Computed values

TaPd5Ag2 (I4/mmm) / DFT-r2SCAN / mean atoms-in-molecules (AIM) basin volume for Ta: 12.8 Å³ / mean atoms-in-molecules (AIM) basin volume for Pd: 16.0 Å³ / mean atoms-in-molecules (AIM) basin volume for Ag: 16.1 Å³
Mg4CoIn (Immm) / DFT-r2SCAN / mean atoms-in-molecules (AIM) basin volume for Mg: 8.3 Å³ / mean atoms-in-molecules (AIM) basin volume for Co: 35.6 Å³ / mean atoms-in-molecules (AIM) basin volume for In: 53.1 Å³
Cs2PrSmSe4 (P2/m) / r2SCAN+rVV10 / mean atoms-in-molecules (AIM) basin volume for Cs: 38.0 Å³ / mean atoms-in-molecules (AIM) basin volume for Pr: 20.9 Å³ / mean atoms-in-molecules (AIM) basin volume for Sm: 19.1 Å³ / mean atoms-in-molecules (AIM) basin volume for Se: 39.0 Å³
Cu6NbVTe8 (P-42m) / r2SCAN+rVV10 / mean atoms-in-molecules (AIM) basin volume for Cu: 15.9 Å³ / mean atoms-in-molecules (AIM) basin volume for Nb: 15.8 Å³ / mean atoms-in-molecules (AIM) basin volume for V: 11.7 Å³ / mean atoms-in-molecules (AIM) basin volume for Te: 35.4 Å³
La3Al2Sn4 (C2/m) / DFT-r2SCAN / mean atoms-in-molecules (AIM) basin volume for La: 25.5 Å³ / mean atoms-in-molecules (AIM) basin volume for Al: 18.8 Å³ / mean atoms-in-molecules (AIM) basin volume for Sn: 35.3 Å³
BaSb2Xe5F22 (Fmmm) / DFT-r2SCAN / mean atoms-in-molecules (AIM) basin volume for Ba: 23.2 Å³ / mean atoms-in-molecules (AIM) basin volume for Sb: 8.2 Å³ / mean atoms-in-molecules (AIM) basin volume for Xe: 33.9 Å³ / mean atoms-in-molecules (AIM) basin volume for F: 16.1 Å³
Ba2Ag2Au (Amm2) / DFT-r2SCAN / mean atoms-in-molecules (AIM) basin volume for Ba: 29.2 Å³ / mean atoms-in-molecules (AIM) basin volume for Ag: 32.6 Å³ / mean atoms-in-molecules (AIM) basin volume for Au: 31.9 Å³
FeCoP2 (Pmn2_1) / DFT-r2SCAN / mean atoms-in-molecules (AIM) basin volume for Fe: 9.2 Å³ / mean atoms-in-molecules (AIM) basin volume for Co: 9.4 Å³ / mean atoms-in-molecules (AIM) basin volume for P: 13.0 Å³
C16H13IOSe (P-1) / r2SCAN+rVV10 / mean atoms-in-molecules (AIM) basin volume for C: 10.6 Å³ / mean atoms-in-molecules (AIM) basin volume for H: 6.6 Å³ / mean atoms-in-molecules (AIM) basin volume for O: 13.9 Å³ / mean atoms-in-molecules (AIM) basin volume for Se: 29.9 Å³ / mean atoms-in-molecules (AIM) basin volume for I: 43.9 Å³
SrAgPuS3 (Cmcm) / DFT-r2SCAN / mean atoms-in-molecules (AIM) basin volume for Ag: 18.9 Å³ / mean atoms-in-molecules (AIM) basin volume for Sr: 19.5 Å³ / mean atoms-in-molecules (AIM) basin volume for Pu: 20.1 Å³ / mean atoms-in-molecules (AIM) basin volume for S: 28.3 Å³
Ga2AlCrO6 (R3) / r2SCAN+U / mean atoms-in-molecules (AIM) basin volume for Ga: 7.1 Å³ / mean atoms-in-molecules (AIM) basin volume for Al: 3.2 Å³ / mean atoms-in-molecules (AIM) basin volume for Cr: 7.6 Å³ / mean atoms-in-molecules (AIM) basin volume for O: 11.5 Å³
PbAcInCl6 (P4_2nm) / r2SCAN+rVV10 / mean atoms-in-molecules (AIM) basin volume for Pb: 24.6 Å³ / mean atoms-in-molecules (AIM) basin volume for In: 30.9 Å³ / mean atoms-in-molecules (AIM) basin volume for Ac: 25.1 Å³ / mean atoms-in-molecules (AIM) basin volume for Cl: 37.0 Å³
Pd2InSe3 (P-3m1) / DFT-r2SCAN / mean atoms-in-molecules (AIM) basin volume for Pd: 17.6 Å³ / mean atoms-in-molecules (AIM) basin volume for In: 20.9 Å³ / mean atoms-in-molecules (AIM) basin volume for Se: 23.7 Å³
CaScAlSiO6 (P2_1/c) / DFT-r2SCAN / mean atoms-in-molecules (AIM) basin volume for Ca: 11.8 Å³ / mean atoms-in-molecules (AIM) basin volume for Sc: 8.3 Å³ / mean atoms-in-molecules (AIM) basin volume for Al: 3.5 Å³ / mean atoms-in-molecules (AIM) basin volume for Si: 2.8 Å³ / mean atoms-in-molecules (AIM) basin volume for O: 15.1 Å³
Rb2Y2PaS6 (C2/m) / r2SCAN+rVV10 / mean atoms-in-molecules (AIM) basin volume for Rb: 28.6 Å³ / mean atoms-in-molecules (AIM) basin volume for Y: 14.6 Å³ / mean atoms-in-molecules (AIM) basin volume for Pa: 20.2 Å³ / mean atoms-in-molecules (AIM) basin volume for S: 34.1 Å³
Cs2MnSe3 (Cmcm) / r2SCAN+rVV10 / mean atoms-in-molecules (AIM) basin volume for Cs: 38.2 Å³ / mean atoms-in-molecules (AIM) basin volume for Mn: 11.7 Å³ / mean atoms-in-molecules (AIM) basin volume for Se: 36.8 Å³